First-principles data

Crystal & Symmetry & Functional & Remark & Formation energy [eV/atom] \\
\hline
BaAu₂BP & I4mm & r2SCAN+D3(BJ)-ATM & - & -0.4 \\
Zr8Co2NiPd & P422 & r2SCAN & - & -0.3 \\
Pb₃HgS₂Te₂ & P3m1 & r2SCAN & - & -0.3 \\
KSrMg4 & F-43m & HSE06 & doubtful: it includes the strain energy of another functional's geometry & 0.0 \\
LaAuTe₂ & Pnnm & SevenNet-l3i5 (machine-learned potential) & doubtful: it relaxed to a cell whose proportions differ from the given one's by over 8% & -1.0 \\
Al₃BiSb₂O₆ & C2/m & MACE-MPA-0 (machine-learned potential) & - & -2.0 \\
HfZr₂Ti₃Al₆ & C2/m & WC & doubtful: it includes the strain energy of another functional's geometry & -0.4 \\
ZrAl₂Ga & I4/mmm & PBEsol & - & -0.5 \\
Ga₃AlP₃Sb & Amm2 & rSCAN & doubtful: it includes the strain energy of another functional's geometry & -0.4 \\
Ca₄GaSn & P4/mmm & PET-MAD-S 1.6 (machine-learned potential) & - & -0.5 \\
Ni₂PdSn & Cmcm & r2SCAN & - & -0.2 \\
ZrV₂Ga₄ & I4/mmm & r2SCAN+SOC & - & -0.5 \\